First-principles data

According to r²SCAN, TiSi$_2$ in Fddd (C54 (b < a < c), compression along [100] with the remaining stresses relaxed) (remark: past the first instability in r2SCAN) has an effective elastic modulus of the slowest sound wave at a compressive strain of 12% of 7.4 GPa, an effective elastic modulus of the slowest sound wave at a compressive strain of 14% of -37.1 GPa and an effective elastic modulus of the slowest sound wave at a compressive strain of 14.8% of -99.4 GPa.